With harmonic phonons in HSE06 (as a correction to r²SCAN's), we obtain for Li3LuO3 (No. 148) a root-mean-square displacement of Li along one axis at 298 K by HSE06 of 0.106 Å and a mean frequency of Li's vibrations by HSE06 of 434 cm⁻¹.
With harmonic phonons in HSE06 (as a correction to r²SCAN's), we obtain for Li8PbO6 (octalithium plumbate) (No. 148) a root-mean-square displacement of Li along one axis at 298 K by HSE06 of 0.114 Å and a mean frequency of Li's vibrations by HSE06 of 425 cm⁻¹.